With rev-vdW-DF2, we obtain for a supported Mn_5 cluster on bare m-HfO2(-111) (minimum-energy configuration found, non-reacted with the surface) (remark: the same calculation in r2SCAN+rVV10 missed its lab check; rests on an intact structure that is metastable against reacting with the surface; a cluster changed between flat and heaped in this method; its magnetic state differs between methods) an Eb = [n E_adatom/slab − E_cluster/slab − (n − 1) E_slab]/n of 0.94 eV and an energy to remove one atom from the cluster as an isolated adatom of 1.74 eV.
With r2SCAN, we obtain for an O atom (of a hydroxyl; neighbours Ga at 1.89 Å (which has 4 O), Zn at 2.03 Å (4 O); H at 0.984 Å; 0.98 Å from the defect) at interstitial H (charge +1; as a hydroxyl; nearest metals Ga at 2.3 Å, Ga at 2.4 Å, Zn at 2.6 Å, Zn at 2.6 Å and Ga at 2.9 Å) in am-InGaZnO4 (remark: not checked against measurements; a learned potential made the glass; without the cell's charged background, about 0.2 eV higher per unit of positive charge; with the core hole its sign may differ) a ΔEB(O 1s, initial state) with respect to the pristine-film O average of 0.79 eV and a change in the atom's initial-state O 1s binding energy on introducing the defect of 0.94 eV.
With r2SCAN+rVV10, we obtain for Hf0.5Zr0.5O2, tetragonal, S.G. P42/nmc (in-plane lattice fixed to the polar phase's (001) plane at -3% biaxial strain, most stable orientation of this phase, one Hf16Zr16O64 special quasirandom structure) a mean Born dynamical charge of Hf of 5.32 e, a mean Born dynamical charge of Zr of 5.41 e and a mean Born dynamical charge of O of -2.68 e.
With DD-r2SCAN, we obtain for Pt on Al's site in wurtzite AlN (P63mc) (in its lowest form at each charge) (remark: not checked against measurements) a minimum eigenvalue of the elastic dipole tensor P(q = +1), electron chemical potential at the VBM (positive for a defect that expands the host) of 6.5 eV, an intermediate principal component of the defect elastic dipole in charge state +1, Fermi energy at the valence-band maximum, positive for a defect that expands the host of 8.3 eV and an elastic dipole tensor, max. principal value (q = +1, EF at VBM, > 0 for expansion) of 8.3 eV.